DFT (r2SCAN) run on SrCdGa3 in I-4m2, no. 119 finished: computed E_gap = 0.00 eV